First-principles data

According to DFT-r2SCAN, Ba1 Ca1 Nb4 O8 [P-1] has a magnetic moment of 0.00 μB/atom. According to r2SCAN+rVV10, Mg2 Pt1 Zn1 [Fm-3m] has a magnetic moment of 0.00 μB/atom.